According to r²SCAN, a Ge dopant on an As site in chalcopyrite CdSiAs$_2$ (on 1 of 16 sublattice sites) has a net spin magnetic moment per cell of 1 μ_B and a largest single-site spin moment (m$_{max}$) of 0.207 μ_B.
According to GGA-PBEsol, the (110) facet of CsYHgSe$_3$ [No. 63] (4.1 Å thin film) has an E$_{vac}$ − E$_{CBM}$ of 3.11 eV.